Within r2SCAN, an O atom (bonded to 3 In and 1 Zn; to 4 In and 1 Zn without the defect; 3.62 Å from the defect) at an O vacancy holding one H (charge -1; as H on metal; the missing O was bonded to 4 In; nearest metals In at 1.9 Å, In at 2.0 Å, In at 2.3 Å, In at 2.9 Å and Zn at 3.7 Å) in amorphous indium-zinc oxide (5:1 In:Zn) (remark: not checked against measurements; a learned potential made the glass; it may ionize in a larger cell; metals trap two of the electrons, and in HSE06 such forms are almost never as stable as charge +1; without the cell's charged background, about 0.2 eV higher per unit of positive charge; with the core hole its sign may differ) is found to have an initial-state ΔBE(O 1s) vs. the O mean in the defect-free film of -0.47 eV and an initial-state oxygen 1s core-electron binding energy minus that of the same atom without the defect of -0.30 eV.
An O atom (bonded to 3 Ga; 3.34 Å from the defect) at an O vacancy holding one H (charge +1; as H on metal; the missing O was bonded to 1 In, 1 Ga and 1 Zn; nearest metals Ga at 1.9 Å, In at 2.2 Å, Zn at 2.2 Å, Ga at 3.4 Å and Ga at 3.6 Å) in In-Ga-Zn oxide (amorphous, 1:4:1 metal atomic ratio) was studied in r2SCAN (remark: not checked against measurements; a learned potential made the glass; without the cell's charged background, about 0.2 eV higher per unit of positive charge; with the core hole its sign may differ), where its initial-state ΔBE(O 1s) vs. the O mean in the defect-free film equals -0.28 eV and its initial-state oxygen 1s core-electron binding energy minus that of the same atom without the defect equals 0.02 eV.
Within r2SCAN, an O atom (bonded to 4 Zn; 2.98 Å from the defect) at an O vacancy (charge +2; the missing O was bonded to 2 Ga and 2 Zn; nearest metals Zn at 2.1 Å, Ga at 2.5 Å, Zn at 2.5 Å, Ga at 3.3 Å and Ga at 3.3 Å) in amorphous In-Ga-Zn oxide (In:Ga:Zn = 1:3:6) (remark: not checked against measurements; a learned potential made the glass; includes a lasting rearrangement of the glass; without the cell's charged background, about 0.2 eV higher per unit of positive charge; with the core hole its sign may differ) is found to have an initial-state ΔBE(O 1s) vs. the O mean in the defect-free film of -0.04 eV and an initial-state oxygen 1s core-electron binding energy minus that of the same atom without the defect of -0.10 eV.
An O atom (bonded to 2 Ga and 2 Zn; 2.71 Å from the defect) at an O vacancy holding one H (charge -1; as H on metal; the missing O was bonded to 2 Ga and 1 Zn; nearest metals Zn at 1.7 Å, Ga at 1.7 Å, Ga at 2.1 Å, Zn at 3.4 Å and Ga at 3.5 Å) in amorphous gallium-zinc oxide (1:1 Ga:Zn) was studied in r2SCAN (remark: not checked against measurements; a learned potential made the glass; metals trap two of the electrons; without the cell's charged background, about 0.2 eV higher per unit of positive charge; with the core hole its sign may differ), where its initial-state ΔBE(O 1s) vs. the O mean in the defect-free film equals 0.44 eV and its initial-state oxygen 1s core-electron binding energy minus that of the same atom without the defect equals -0.17 eV.